Calculated properties

zinc-blende ZnSe (F-43m), Cr on Zn's site, net spin 3 μB at charge +1 and 4 μB at charge 0 by DD-r2SCAN -> E(0/+1) - E_VBM 0.64 eV, E_CBM - E(0/+1) 2.17 eV; vs expt.: ZnSe (F-43m): defect level above the valence band = 0.44 eV (for Cr, single donor (0/+)), defect level above the valence band = 0.46 eV (for Cr, donor (0/+), substitutional on cation site)